First-principles data

ordered Ba0.5Ca0.5RuO3 (Pmn21) was studied in SevenNet-0 (machine-learned potential), where its atomic volume equals 13 Å^3/atom.

Within LDA, the (1 0 0) face of ScGe2 (Cmcm) (slab thickness = 5.8 Å) is found to have a DOS within ~0.2 eV of EF of 0.790 states/eV per atom.

The Si(Ge)[0] defect (next to 2 C) in ordered Ge1.5Si2.5C3 (Cm) (42-atom host supercell) was studied in TPSS, where its DOS within ~0.4 eV of EF equals 0.119 states/eV per atom.

Within HISS, the V(Ge)[0] defect (site 5 of 5) in ordered Sn0.125Ge0.875 (C2/m) (32-atom host supercell) (remark: doubtful: a label or description may not fit the structure that was computed) is found to have a DOS within ~0.4 eV of EF of 0.130 states/eV per atom.